Simulation summary

Nd3CuSnS7 (#173), Mössbauer hyperfine parameters of 119Sn | r²SCAN | Sn isomer shift relative to CaSnO3 or SnO2: 1.34 mm/s | nuclear quadrupole splitting of Sn: 0.25 mm/s | principal component of the electric field gradient at the tin site: -3.06 ×10²¹ V/m² | tin electric field gradient (EFG) asymmetry parameter: 0.00